NaCaScF6 (space group P3) | vdW-DF-cx | E_form: -4.02 eV/atom
PdAg7 (space group Fm-3m) | HISS | mean atomic volume: 17.3 A^3/atom
ZrPt8 (space group I4/mmm, #139) | r2SCAN+SOC | mean density of states in a window of roughly ±0.4 eV centred on E_F: 0.815 states/eV per atom
LiZrCu4 (space group F-43m, #216) | HSE06 hybrid DFT | mean density of states in a window of roughly ±0.2 eV centred on E_F: 0.436 states/eV per atom
NaAgHgGeSSe3 (space group P1, #1), +2% biaxial strain in the (010) plane | HSE06 hybrid DFT (remark: without LO-TO splitting) | highest optical phonon frequency at Γ: 363 cm^-1
Cd3Hg3SeTe5 (space group Pmm2, #25) | DFT (PBEsol) | G_H: 13.69 GPa | VRH-averaged elastic modulus E: 37.13 GPa | VRH Poisson's ratio: 0.356 | isotropic aggregate V_P: 2.984 km s⁻¹ | shear sound speed (polycrystalline): 1.411 km s⁻¹ | elastic Debye temperature θ_D: 146.9 K
HfRuIrIn (space group F-43m) | DFT-LDA | mean atomic volume: 16.1 A^3/atom
VCo3Al2 (space group P4/mmm, #123), on the lattice of ZrCo3Al2 | rVV10 | magnetic moment: 0.38 Bohr magnetons per atom
Ti2RuCu (space group Fm-3m, #225) | PET-OMat-S (machine-learned potential) | bulk modulus K: 164 GPa
Ru2Co2Ni (space group P2/m, #10), -1% biaxial strain in the (001) plane | HSE06 hybrid DFT | magnetic moment: 1.31 Bohr magnetons per atom
SrPtZnAl2 (space group I4mm, #107) | r2SCAN meta-GGA | mean atomic volume: 20.3 A^3/atom
HfTi2C2N (space group P3m1, #156) | optB86b-vdW (remark: doubtful: it includes the strain energy of another functional's geometry) | E_form: -1.33 eV/atom
MgPt2Al (space group P4/mmm, #123) | mBEEF | E_form: -1.14 eV/atom
MgTaCu2 (space group P4/mmm) | MACE-MPA-0 (machine-learned potential) (remark: without LO-TO splitting) | highest optical phonon frequency at Γ: 232 cm^-1
CaAlAsO (space group P63mc, #186) | PET-MAD-S 1.6+D3(BJ) (machine-learned potential) | elastic constant C44: 48.55 GPa | VRH Poisson's ratio: 0.240 | isotropic aggregate V_P: 6.234 km s⁻¹ | shear sound speed (polycrystalline): 3.647 km s⁻¹ | elastic Debye temperature θ_D: 458.0 K
Ag2CdGeSe2Te2 (space group C2, #5), -1% uniaxial strain along [010] | DFT (PBEsol) | minimum optical phonon frequency ω_min at the Γ point (imaginary modes negative): 27.66 cm^-1